First-principles data

We ran DFT-r2SCAN on the Si-F pair (Si_Hf–F_O) in zircon-type hafnium silicate (q = +1) and found that its Bader charge of Hf (one atom 2.9 Å from the defect's centre) is 2.75 e, its Bader charge of Si (one atom 3.0 Å from the defect's centre) is 3.20 e, its Bader charge of Si (one atom 3.2 Å from the defect's centre) is 3.18 e, its Bader charge of O (mean over 2 atoms 3.3 Å from the defect's centre) is -1.48 e, its Bader charge of O (one atom 3.7 Å from the defect's centre) is -1.49 e and its Bader charge of O (mean over 2 atoms 3.8 Å from the defect's centre) is -1.48 e. When a surface Hf atom (bonded to 6 O, and to Br of the adsorbate; 1.1 Å below the adsorbate-free surface's top heavy atom) beside reacted HBr (split into Br (on Hf) and H (on O)) on monoclinic HfO2(001) hydroxylated to 7.6 bridged OH groups/nm² (areal coverage of 0.95 per square nanometer) is calculated with r²SCAN on r²SCAN+rVV10 geometries (remark: other products may be lower), the Bader charge of Hf (ground state) is 2.64 e and the Bader charge of Hf (with the core hole, counting its charge) is 2.75 e. When Hf migration by the vacancy mechanism in Au (space group Fm-3m) (on Au's site, paired with a vacancy of Au) is calculated with DFT-r2SCAN, the Bader charge of Hf (in the lowest state) is 2.00 e, the magnetic moment of Hf (in the lowest state) is 0 μB, the relaxation volume (in the lowest state) is -4.0 Å³ and the shortest Hf-Au distance (in the lowest state) is 2.88 Å. When a Hf atom (in a molecule with no bond to the surface; bonded to 3 N and 5 C) of intact adsorbed HfCp(NMe2)3 on (OH + H)/Si(100)-(2×1) (one pair per dimer, all OH on one side of the row) (areal coverage of 0.85 per square nanometer) is calculated with r²SCAN on r²SCAN+rVV10 geometries (remark: the surface is metastable, as it has a lower form), the Bader charge of Hf (ground state) is 2.28 e, the Bader charge of Hf (with the core hole, counting its charge) is 2.23 e and the adsorbate's gain of Bader electrons with the core hole (which overstates the charge transfer) is 0.10. We ran DFT-r2SCAN on an added Hf atom in a-Ti38B25N37 (initial guess: largest voids, structure relaxed, mean across sites) (remark: a learned potential made the glass) and found that its Bader charge of Hf (at rest) is 2.03 e, its Bader volume of Hf (at rest) is 11.7 Å³, its magnetic moment of Hf (at rest) is 0 μB and its distance from Hf to its nearest atom (at rest) is 2.09 Å. We ran r²SCAN on r²SCAN+rVV10 geometries on a Hf atom (in a molecule with no bond to the surface; bonded to 3 N and 5 C) of intact adsorbed HfCp(NMe2)3 on (101) face of alpha-cristobalite SiO2 with 2.4 O-bound trimethylsilyl groups and 2.4 OH groups per square nanometre (areal coverage of 0.61 per square nanometer) (remark: one of several forms of this termination) and found that its Bader charge of Hf (ground state) is 2.27 e, its Bader charge of Hf (with the core hole, counting its charge) is 2.22 e and its adsorbate's gain of Bader electrons with the core hole (which overstates the charge transfer) is 0.06. When the Hf-Al pair (Hf_Y–Al_Y) in cubic yttrium oxide (charge +1, on the Y site with 6 O at 2.25 to 2.33 Å and the Y site with 6 O at 2.28 Å, atom: Hf with 6 O at 2.02 to 2.19 Å, part of the defect) is calculated with DFT-r2SCAN, the Bader charge of Hf (ground state) is 2.61 e.